DFT results

## SiBr2CH3(ads) → CH3(ads) + SiBr2(ads) on Mo(110)
RPBE//rev-vdW-DF2 results
remark: the path may rise further; only an estimate, as no saddle converged; further bonds break past the saddle
activation barrier from the adsorbed reactant: 0.29 eV

## bare Rh(111) slab, S atom (in C4H4S; bonded to C, and to 2 Rh of the surface) of reacted thiophene (rearranged), adsorbate coverage of 1.01 per nm²
RPBE ΔSCF on r2SCAN+rVV10 geometries results
remark: not checked against measurements; other products may be lower
core-level S 2p3/2 binding-energy shift (relative to S bonded to 2 C in gaseous thiophene, after adding the adsorbate-free surface's work function): -2.38 eV

## tantalum (Ta) (Im-3m), (112) coherent twin boundary, offset in-plane from the ideal structure, fixed normal stress giving 3% elongation along the normal, incl. work against it
PBEsol on r2SCAN geometries results
remark: not checked against measurements
fault energy: 238 mJ/m²

## amorphous In-Zn mixed oxide with a molar In-to-Zn ratio of 1:5, O atom (neighbours Zn at 1.95 Å (which has 4 O), Zn at 1.96 Å (4 O), Zn at 2.06 Å (4 O), Zn at 2.10 Å (4 O)), defect-free, melt-quenched sample 2
r2SCAN ΔSCF results
remark: not checked against measurements; a learned potential made the glass
core-level O 1s binding-energy shift (relative to its element's mean in the defect-free film): 0.34 eV